| Compound | Symmetry | System | Functional | Result |
|---|---|---|---|---|
| PbGe4 | R3m, No. 160 | lattice fixed to that of SnGe4 | DFT (PBEsol) | calculated bandgap 0.00 eV |
| ZnSc2Sb | Amm2, No. 38 | - | LDA (VWN) | density of states within about 0.2 eV of the Fermi energy 0.809 states/eV per atom; Fermi-surface average of vF 2.932 10⁵ m/s |
| YSH | P6_3/mmc, No. 194 | (11-20) biaxial strain, ε = +1% | hybrid DFT (HSE06) | calculated direct gap Eg,dir 2.911 eV; strain energy per atom 1.969 meV/atom; mean in-plane stress (negative in compression) 2.060 GPa |
| RbCs2TeH | P4/mmm | - | LMBJ | me* 0.51 m₀ |